Calculations on an O atom (bonded to 1 In, 1 Ga and 1 Zn; 2.67 Å from the defect) at an O vacancy (charge 0; the missing O was bonded to 1 In, 1 Ga and 2 Zn; nearest metals Ga at 1.6 Å, Zn at 1.8 Å, In at 2.2 Å, Zn at 2.6 Å and Ga at 3.5 Å) in reduced-density amorphous InGaZnO₄ (ρ = 5.53 g cm⁻³) with DFT-r2SCAN (remark: such values missed their lab check; a learned potential made the glass; the sign means little, as η is near 1) yield a quadrupole coupling C_Q of ¹⁷O of 5.64 MHz and a field-gradient asymmetry η of 0.98.